First-principles data

adsorbed Ta(HI)(NH)I4 species on the N-terminated (10-11) facet of ε-phase TaN by rev-vdW-DF2 (remark: some starts fell apart, so it may be short-lived) → d(N–H) in the adsorbate 1.07 Å